Simulation summary

According to r²SCAN+rVV10, Ba4Sb2Se (I-42d, #122) has a density ρ of 5.33 g/cm^3, an energy relative to the most stable decomposition products of -15 meV atom⁻¹ and an atomization energy per atom of 4.08 eV/atom. At the r²SCAN+rVV10 level, In2SiTe5 (Cc, #9) shows a density ρ of 5.40 g/cm^3, an energy relative to the most stable decomposition products of 46 meV atom⁻¹ and an atomization energy per atom of 3.10 eV/atom. According to r²SCAN+rVV10, NbAsO3 (P-1, #2) has a density ρ of 5.05 g/cm^3, an energy relative to the most stable decomposition products of 48 meV atom⁻¹, an atomization energy per atom of 5.90 eV/atom and a DOS at EF of 0.04 per eV per atom. According to r2SCAN meta-GGA, K2PtAs2 (Cmcm, #63) has a density ρ of 5.00 g/cm^3, an energy relative to the most stable decomposition products of 6 meV atom⁻¹ and an atomization energy per atom of 3.25 eV/atom. At the r2SCAN meta-GGA level, NaAgSiF6 (P21/c, #14) shows a density ρ of 4.04 g/cm^3, an energy relative to the most stable decomposition products of 10 meV atom⁻¹ and an atomization energy per atom of 4.44 eV/atom. At the r2SCAN meta-GGA level, Ti2NbAl (Pm) shows a density ρ of 5.31 g/cm^3, an energy relative to the most stable decomposition products of 25 meV atom⁻¹, an atomization energy per atom of 5.12 eV/atom and a DOS at EF of 0.65 per eV per atom. According to r²SCAN+U, ilmenite-type CuVO3 (R-3, #148) has a density ρ of 5.47 g/cm^3. At the r2SCAN meta-GGA level, Nb8C (Pmn21, #31) shows a density ρ of 8.32 g/cm^3, an energy relative to the most stable decomposition products of 29 meV atom⁻¹, an atomization energy per atom of 6.73 eV/atom and a DOS at EF of 1.10 per eV per atom. According to r2SCAN meta-GGA, BaCaTc2O6 (R3, #146) has a density ρ of 6.23 g/cm^3, an energy relative to the most stable decomposition products of 58 meV atom⁻¹ and an atomization energy per atom of 5.74 eV/atom. At the r2SCAN meta-GGA level, LaGaWO6 (P21/c, #14) shows a density ρ of 7.05 g/cm^3, an energy relative to the most stable decomposition products of 90 meV atom⁻¹ and an atomization energy per atom of 6.21 eV/atom. At the r2SCAN meta-GGA level, LaSc2N3 (P3, #143) shows a density ρ of 5.34 g/cm^3, an energy relative to the most stable decomposition products of 86 meV atom⁻¹ and an atomization energy per atom of 6.27 eV/atom. At the r²SCAN+rVV10 level, AuGeP (P213) shows a density ρ of 9.24 g/cm^3, an energy relative to the most stable decomposition products of 139 meV atom⁻¹, an atomization energy per atom of 3.83 eV/atom and a DOS at EF of 0.09 per eV per atom. At the r2SCAN meta-GGA level, MnFe2Ru (P4/mmm) shows a density ρ of 8.74 g/cm^3, an energy relative to the most stable decomposition products of 66 meV atom⁻¹, an atomization energy per atom of 4.71 eV/atom and a DOS at EF of 0.64 per eV per atom. At the r2SCAN meta-GGA level, Ca3LaGaSb4 (Cmc21, #36) shows a density ρ of 4.81 g/cm^3, an energy relative to the most stable decomposition products of 72 meV atom⁻¹, an atomization energy per atom of 3.62 eV/atom and a DOS at EF of 0.23 per eV per atom. According to r²SCAN+U+rVV10, CuVMoI6 (P42/m) has a density ρ of 5.18 g/cm^3. According to r2SCAN meta-GGA, K2SnTe3 (C2/m) has a density ρ of 3.55 g/cm^3, an energy relative to the most stable decomposition products of 96 meV atom⁻¹ and an atomization energy per atom of 2.71 eV/atom. According to r2SCAN meta-GGA, CrAu7Bi (Cm) has a density ρ of 16.00 g/cm^3, an energy relative to the most stable decomposition products of 54 meV atom⁻¹, an atomization energy per atom of 3.30 eV/atom and a DOS at EF of 0.33 per eV per atom. At the r²SCAN+D4 level, tellurium disulfide (P2/c, #13) shows a density ρ of 3.79 g/cm^3 and an energy relative to the most stable decomposition products of 65 meV atom⁻¹. According to r2SCAN meta-GGA, YMg3N3 (R-3m, #166) has a density ρ of 3.68 g/cm^3, an energy relative to the most stable decomposition products of 48 meV atom⁻¹ and an atomization energy per atom of 4.54 eV/atom. According to r²SCAN+rVV10, Pt2TiSiS6 (Pm, #6) has a density ρ of 5.21 g/cm^3, an energy relative to the most stable decomposition products of 48 meV atom⁻¹, an atomization energy per atom of 4.88 eV/atom and a DOS at EF of 0.05 per eV per atom. According to r²SCAN+rVV10, YScHfSe5 (C2, #5) has a density ρ of 5.59 g/cm^3 and an atomization energy per atom of 5.45 eV/atom. According to r2SCAN meta-GGA, Ca3Ag4Au3 (Pnma, #62) has a density ρ of 8.59 g/cm^3, an energy relative to the most stable decomposition products of 26 meV atom⁻¹, an atomization energy per atom of 3.29 eV/atom and a DOS at EF of 0.34 per eV per atom. According to r2SCAN meta-GGA, ScAgC (P4/mmm, #123) has a density ρ of 6.25 g/cm^3, an energy relative to the most stable decomposition products of 29 meV atom⁻¹ and an atomization energy per atom of 5.21 eV/atom. At the r²SCAN+U+rVV10 level, Ni6O5(OH)2 (R-3m) shows a density ρ of 6.07 g/cm^3 and an energy relative to the most stable decomposition products of 12 meV atom⁻¹.